Simulation summary

crystal	system	functional	remark	10 eV total electron ionisation (EI) cross-section [Å²]	12 eV total electron ionisation (EI) cross-section [Å²]	15 eV total electron ionisation (EI) cross-section [Å²]	20 eV total electron ionisation (EI) cross-section [Å²]	30 eV total electron ionisation (EI) cross-section [Å²]	50 eV total electron ionisation (EI) cross-section [Å²]
gaseous Rh(C2H4)(CO)	name: carbonyl(ethylene)rhodium	binary-encounter-Bethe (BEB) theory on G0W0 levels//ωB97X-D3(BJ)	not checked against measurements	0.759	1.92	3.73	7.04	11.7	15.4